a-InGaZnO4 (cooling rate 3 K/ps), Ga atom (bonded to 4 O; 3.38 Å from the defect) at interstitial H (charge -1; as a hydroxyl; nearest metals Ga at 2.4 Å, Zn at 2.5 Å, Zn at 2.6 Å, In at 2.7 Å and In at 2.8 Å) by DFT (r2SCAN) (remark: such values missed their lab check; a learned potential made the glass; metals trap two of the electrons, and in HSE06 such forms are almost never as stable as charge +1; includes a lasting rearrangement of the glass; the sign means little, as η is near 1) → quadrupole coupling C_Q of ⁷¹Ga -19.0 MHz, field-gradient asymmetry η 0.94